First-principles data

Formula & Symmetry & Case & Method & Remark & Result & measured \\
\hline
SiO$_{2}$(101) (α-cristobalite, single SiOH: 4.9 nm⁻²) & - & O atom (in Cl2H2MoO2; bonded to H and Mo; one of 2 alike) of the adsorbed product of the step O-MoCl3(OH)* + H2O → O-MoCl2(OH)2* + HCl (earlier: MoCl5 binds at O-H and loses Cl as HCl, then H2O replaces the grafted group's Cl with OH, releasing HCl), coverage 0.61 per nm² & HSE06 ΔSCF on r2SCAN+rVV10 geometries & its lab check passed, but had no case like this; the product may have lower forms & binding energy E$_{b}$ of the oxygen 1s level with respect to the vacuum level of the surface without adsorbates (calibrated to one measured line) 537.73 eV; O 1s relative binding energy (substrate line set to zero) -0.22 eV & - \\
silicon (Si) & - & N$_\text{Si}$–Sn$_\text{Si}$ center, charge 0, spin 1/2, about C3v symmetry, nucleus: Sn with 3 Si at 2.54 Å and 1 N at 2.84 Å, part of the defect and with the most spin & PBEsol on HSE06 geometries & - & spin-up minus spin-down electron count in the atom's Voronoi cell 0.265 electrons & - \\
amorphous InGaZnO$_{4}$ quenched at 270 K/ps & - & O atom (bonded to 2 Ga and 1 Zn; 3.24 Å from the defect) at an O vacancy holding one H (charge -1; as H on metal; the missing O was bonded to 2 In and 1 Ga; nearest metals Zn at 1.7 Å, In at 2.0 Å, In at 2.5 Å, Zn at 3.0 Å and Ga at 3.5 Å) & HSE06 on r2SCAN geometries & such values missed their lab check; a learned potential made the glass; it may ionize in a larger cell; metals trap two of the electrons, and in HSE06 such forms are almost never as stable as charge +1 & NQCC C_Q for ¹⁷O 5.58 MHz & - \\
amorphous indium zinc oxide (1:2 In:Zn) with one O replaced by N & - & charge +1, as N bonded to an O, with O bonded to Zn at 2.01 Å, In at 2.15 Å, Zn at 2.25 Å, In at 2.65 Å, and N bonded to Zn at 2.02 Å, In at 2.17 Å, In at 2.34 Å & r2SCAN meta-GGA & a learned potential made the glass & d(O–N) 1.553 Å; highest local vibrational mode frequency of the defect (harmonic, frozen host) 710 1/cm; Bader effective charge of that O -0.93 e; Bader effective charge of that N -0.87 e & - \\
ruthenium (Ru) & P6$_{3}$/mmc, no. 194 & unsupported nanowire of diameter 0.94 nm with its axis along [2$\bar{1}$$\bar{1}$0], made, 14 atoms per repeat & r2SCAN meta-GGA & this method missed its lab check on elements' work functions; magnetic here, unlike the bulk, perhaps spuriously & workfunction ϕ 4.60 eV & - \\
a free-standing (101) film of 4 cation layers cut from polar orthorhombic (Pca21) HfO2 & - & polar axis c, with 1 × (OH⁻ added on the positive face and H⁺ added on the negative face) per 36 Å² cell & HSE06 on r2SCAN+rVV10 geometries & not checked against measurements; sensitive to the arrangement of H & E$_{vac}$ at the face with positive polarisation charge referenced to E$_{vac}$ at the face with negative polarisation charge -0.10 eV; shift in bulk-based ionization potential from the bare-slab value (averaged over both surfaces) 0.01 eV & - \\
diffusion of the Si self-interstitial along the (112)[1-10] symmetric tilt grain boundary in C11b MoSi2 & - & - & RPBE & not checked against measurements & migration energy barrier in the [1$\bar{1}$0] direction 1.35 eV; migration energy barrier in the [11$\bar{1}$] direction 1.01 eV; lowest-direction migration energy relative to bulk 0.62 eV; migration barrier in the easiest direction minus the bulk's, plus the segregation energy -3.64 eV & - \\
amorphous Si$_{3}$N$_{4}$ with surface densities of 4.3 NH$_{2}$ and 4.3 NH per nm² & - & MoCl5 adsorbed on a full inhibitor layer of dichlorodimethylsilane (bound by SiMe2Cl2 + H* → SiC2H6Cl* + HCl; 2.6 per nm²), 1.16 nm² cell & transition-state theory on r2SCAN+rVV10 & not checked against measurements; its electronic state is in doubt; one patch of a glass that a learned potential made; the slab has a lower form; with estimated vibrations & Arrhenius activation energy E$_{a}$,des for desorption of the intact molecule, T = 400 °C 0.47 eV; log10 of the prefactor of molecular desorption in s⁻¹ at 400 °C 16.5; decadic logarithm of the molecular desorption rate constant in s⁻¹ at 250 °C 12.0; decadic logarithm of the molecular desorption rate constant in s⁻¹ at 400 °C 13.0 & - \\
3C-silicon carbide & - & Gd$_\text{Si}$ & HSE06 hybrid DFT & not checked against measurements & full width at half maximum of the emission band at room temperature for electron capture at charge 0 0.52 eV & - \\
Mo(110) (clean surface) & - & full inhibitor layer of (diethylamino)trimethylsilane (bound by SiMe3(NEt2) → C4H10N* + SiC3H9*), 1.54 nm² cell, 1.3 molecules per nm² & r2SCAN+rVV10 & this method missed its lab check on layers' densities and losses & reaction energy per molecule, averaged over the layer -2.64 eV; reaction energy of re-inserting the least stable molecule into the layer -2.54 eV & - \\
splitting of an adsorbed O$_{2}$ molecule into 2 O adatoms on Ir(111) & - & - & rev-vdW-DF2 & this method missed its lab check & intrinsic activation energy of the surface step, from the adsorbed reactant 0.13 eV; E$_{TS}$ relative to the gas-phase reactant -1.46 eV & - \\
TaBr$_{5}$* + H* → TaBr$_{4}$* + HBr* on Al-terminated Al$_{3}$Ta(110) & - & - & rev-vdW-DF2 & this method puts whole depositions too far uphill & energy of reaction with all species adsorbed separately 0.16 eV & - \\
beta-gallium oxide & - & vanadium substituting for Ga, on the 4i site with 6 O neighbours at a mean 2.00 Å & G0W0@r2SCAN + r2SCAN relaxation energies & less sure for a partly filled d or f shell; the host's gap may be too narrow; not converged with the cell's size; not checked against measurements & charge-state transition level (2+/1+) referenced to the VBM 1.49 eV & - \\
amorphous multicomponent oxide with In, Ga and Zn cations in a mole ratio of 3:1:2 & - & O atom (bonded to 3 In and 1 Zn at 2.11 to 2.56 Å), defect-free, quenched sample 4 & r2SCAN meta-GGA & such values missed their lab check; a learned potential made the glass & NQCC C_Q for ¹⁷O 3.86 MHz; EFG asymmetry parameter η 0.64 & - \\
(0001) surface of fluorinated α-Al$_{2}$O$_{3}$, 15.3 F atoms/nm² & - & ligand transfer F* + SiCl2(CH3)2 → Cl* + SiFCl(CH3)2, which hands Cl to a top Al atom (originally bonded to 3 O and 3 F), 1.37 nm² cell & rev-vdW-DF2//r2SCAN+rVV10 & r2SCAN+rVV10 missed its lab check on barriers; a surface atom is also pulled from its site & activation barrier relative to the adsorbed state 2.86 eV; E$_{TS}$ relative to the separated reactants 2.58 eV; reverse barrier height referenced to the adsorbed products 1.18 eV & - \\
a-In$_{2}$O$_{3}$ & - & O atom (of a hydroxyl; neighbours In at 2.23 Å (which has 6 O), In at 2.32 Å (6 O), In at 2.33 Å (6 O); H at 0.970 Å; 0.97 Å from the defect) at interstitial H (charge +1; as a hydroxyl; nearest metals In at 2.5 Å, In at 2.6 Å, In at 2.7 Å, In at 2.8 Å and In at 3.0 Å) & r2SCAN meta-GGA & not checked against measurements; a learned potential made the glass; without the cell's charged background, about 0.2 eV higher per unit of positive charge; with the core hole its sign may differ & initial-state O 1s binding energy relative to the average for oxygen in the defect-free film 1.11 eV; initial-state contribution to the O 1s binding energy shift, referenced to the same atom with no defect present 1.61 eV & - \\
bare W(110) & - & reaction MoCl5 → MoCl4* + Cl* at a full inhibitor layer of (dimethylamino)dimethyl(octyl)silane (bound by SiMe2(nOct)(NMe2) → SiC11H26N* + CH3*; 1.3 per nm²), less one molecule per cell,, 1.48 nm² cell, gas at 10 Pa & transition-state theory on rev-vdW-DF2//r2SCAN+rVV10 & not checked against measurements; from a constrained structure, not a true saddle; other bonds change too; the inhibitors move aside, over an unknown barrier; the product can fall back, so it assumes a further step that takes 1 s; with estimated vibrations & base-10 logarithm of the per-site net rate in s⁻¹ at 250 °C, assuming no competing reactions 2.3; base-10 logarithm of the per-site net rate in s⁻¹ at 400 °C, assuming no competing reactions 2.0; base-10 logarithm of the per-site net rate in s⁻¹ at 550 °C, assuming no competing reactions 1.8 & - \\
adsorption structure of WCl$_{6}$ on bare, non-hydroxylated m-ZrO$_{2}$($\bar{1}$11) & - & coverage 0.75 per nm², intact & ωB97M-V//r2SCAN+rVV10 & not checked against measurements; at best metastable, as a reacted form is lower in r2SCAN+rVV10; a bond of the surface opens & ΔE$_{ads}$ (negative means binding) -2.18 eV & - \\
an isolated pair of neutral Zr and Nb atoms & - & lowest electronic state found, relative to the separate atoms & scalar-relativistic r2SCAN & not checked against measurements & potential energy of interaction with the atoms 0.3 Å apart 9995.0 eV; potential energy of interaction with the atoms 0.35 Å apart 6728.0 eV; potential energy of interaction with the atoms 0.4 Å apart 4781.9 eV; potential energy of interaction with the atoms 0.45 Å apart 3394.5 eV; potential energy of interaction with the atoms 0.5 Å apart 2424.8 eV; potential energy of interaction with the atoms 0.6 Å apart 1341.7 eV & - \\
theta-tantalum nitride & - & - & DFT (PBEsol) & - & lattice parameter along the a axis 2.924 Å; unit-cell parameter c 2.871 Å & a = 2.925, c = 2.876 Å (δ, WC type, N-deficient, TaN0.80-TaN0.90) \\
hydroxylated h-La$_{2}$O$_{3}$(0001) with 10.0 OH nm⁻² & - & reaction aniline → NHPh* + H* (by N-H scission), 1.20 nm² cell & optB88-vdW//r2SCAN+rVV10 & r2SCAN+rVV10 missed its lab check on barriers; the slab has a lower form; the surface has many forms, and lower ones may exist & apparent activation energy relative to the separated reactants -0.71 eV & - \\
gaseous SiOCl2 & - & name: dichlorooxosilicon & PBE0-D3(BJ)//ωB97X-D3(BJ) & not checked against measurements & vertical electron affinity (VEA) 0.44 eV; adiabatic electron affinity E$_{ea}$ 1.91 eV; vertical detachment energy of the anion 3.17 eV & - \\
B2 YRh & Pm$\bar{3}$m, no. 221 & r2SCAN structure & r2SCAN + spin-orbit coupling + Boltzmann transport with a constant mean free path & not checked against measurements & transverse orbital magnetoresistance ratio averaged over three axes for field times mean free path of 100 T nm 3.5 %; transverse orbital magnetoresistance ratio averaged over three axes for field times mean free path of 1000 T nm 67 %; longitudinal orbital MR ratio [ρ(B) − ρ(0)]/ρ(0) at Bℓ = 100 T nm, three-axis mean 0.32 %; longitudinal orbital MR ratio [ρ(B) − ρ(0)]/ρ(0) at Bℓ = 1000 T nm, three-axis mean 4.1 % & - \\
Pd5GaP & P4/mmm & r2SCAN structure & LAK & the lattice has imaginary phonons at 295 K in one or more functionals & product of bulk resistivity and electron mean free path for current along a, with constant mean free path 41.2 ×10⁻¹⁶ Ω m²; ρλ along the c axis at constant λ 28.4 ×10⁻¹⁶ Ω m²; resistivity × mean free path (constant MFP, based on direction-averaged conductivity) 35.8 ×10⁻¹⁶ Ω m² & - \\